First-principles data

| formula | space group | method | result | expt. |
|---|---|---|---|---|
| ordered Mg<sub>0.8</sub>Zn<sub>0.2</sub>Se | R3m | GW (G0W0@r²SCAN) | theoretical min. direct gap 3.64 eV; Z<sub>VBM</sub> 0.78; quasi-particle pole strength at the conduction band bottom 0.81; theoretical E<sub>g</sub> (with SOC) 3.52 eV; theoretical lowest direct bandgap including spin-orbit interaction 3.52 eV | - |
| ordered KFeSe<sub>0.5</sub>S<sub>1.5</sub> | P1 | HSE | theoretical min. direct gap 2.47 eV | - |
| Cu2CoTeO6 | C2/c | HSE | theoretical min. direct gap 1.95 eV | - |
| BaInPbH | P3m1 | HSE | theoretical min. direct gap 0.20 eV; theoretical E<sub>g</sub> (with SOC) 0.00 eV | - |
| rhombohedral FrBiO₃ | R3̄, rhombohedral | HSE | theoretical min. direct gap 2.38 eV; theoretical E<sub>g</sub> (with SOC) 2.30 eV; theoretical lowest direct bandgap including spin-orbit interaction 2.31 eV | - |
| C<sub>2</sub>H<sub>3</sub>F<sub>2</sub>NO | P2<sub>1</sub>/c | HSE | theoretical min. direct gap 6.26 eV; theoretical E<sub>g</sub> (with SOC) 6.15 eV | - |
| TlSrScBr<sub>6</sub> | P-31c | HSE | theoretical min. direct gap 3.90 eV; theoretical E<sub>g</sub> (with SOC) 3.68 eV; theoretical lowest direct bandgap including spin-orbit interaction 3.77 eV | - |
| CrP<sub>4</sub>O<sub>11</sub> | P2<sub>1</sub>/c | HSE | theoretical min. direct gap 3.98 eV | - |
| La<sub>4</sub>N<sub>2</sub>S<sub>3</sub> | C2/m | HSE | theoretical min. direct gap 2.22 eV; theoretical E<sub>g</sub> (with SOC) 2.17 eV | - |
| Pb<sub>3</sub>VCl<sub>8</sub> | C222 | HSE | theoretical min. direct gap 2.58 eV; theoretical E<sub>g</sub> (with SOC) 1.79 eV | - |
| Na<sub>2</sub>BSO<sub>4</sub>F<sub>3</sub> | P-1 | HSE | theoretical min. direct gap 8.07 eV; theoretical E<sub>g</sub> (with SOC) 8.03 eV | - |
| C<sub>20</sub>H<sub>22</sub>Ag<sub>2</sub>F<sub>12</sub>O<sub>4</sub>S<sub>4</sub> | P-1 | HSE | theoretical min. direct gap 3.74 eV; theoretical E<sub>g</sub> (with SOC) 3.72 eV | - |
| C11H12OS2 | P-1 | HSE | theoretical min. direct gap 2.96 eV; theoretical E<sub>g</sub> (with SOC) 2.93 eV | - |
| MnV<sub>2</sub>TeO<sub>7</sub> | P-1 | HSE | theoretical min. direct gap 2.84 eV; theoretical E<sub>g</sub> (with SOC) 2.80 eV | - |
| TlGeCl3 | P21/m | HSE | theoretical min. direct gap 4.00 eV; theoretical E<sub>g</sub> (with SOC) 3.87 eV; theoretical lowest direct bandgap including spin-orbit interaction 3.90 eV | - |
| MgCoF<sub>6</sub> | P-31c | r²SCAN+U | theoretical min. direct gap 1.92 eV | - |
| AmTe<sub>2</sub>O<sub>5</sub>Br | I4/mmm | HSE | theoretical min. direct gap 3.15 eV | - |
| Cs<sub>3</sub>IF<sub>2</sub> | Immm | HSE | theoretical min. direct gap 5.27 eV; theoretical E<sub>g</sub> (with SOC) 4.98 eV; theoretical lowest direct bandgap including spin-orbit interaction 4.98 eV | - |
| rhombohedral BaMgBe₂Cl₈ | R3̄, rhombohedral | HSE | theoretical min. direct gap 6.63 eV; theoretical E<sub>g</sub> (with SOC) 6.54 eV | - |
| CsCeGeS<sub>4</sub> | P2<sub>1</sub>/m | r²SCAN+rVV10 | theoretical min. direct gap 1.00 eV | - |
| AuSbTe | P2<sub>1</sub>/c | HSE | theoretical min. direct gap 0.63 eV; theoretical E<sub>g</sub> (with SOC) 0.06 eV; theoretical lowest direct bandgap including spin-orbit interaction 0.60 eV | - |
| half-Heusler YNiSb | - | HSE | theoretical min. direct gap 1.50 eV; theoretical E<sub>g</sub> (with SOC) 0.38 eV; theoretical lowest direct bandgap including spin-orbit interaction 1.31 eV | - |
| α-aluminum sulfide | P6<sub>1</sub> | HSE | theoretical min. direct gap 4.33 eV; theoretical E<sub>g</sub> (with SOC) 4.10 eV | band gap = 4.1 eV (α, 300 K), band gap = 4.1 eV |
| BaPuO2(TeO3)2 | C2/m | HSE | theoretical min. direct gap 2.87 eV | - |